First-principles data

Au_Si + H near the SiO$_2$/Si(001) interface, in the silicon, 3.6 Å away from interface 1 | HISS (remark: one site in one model; one charge is only metastable; not checked against measurements) | Fermi energy relative to the Si VBM at which charge states -1 and -2 are equally stable: 1.55 eV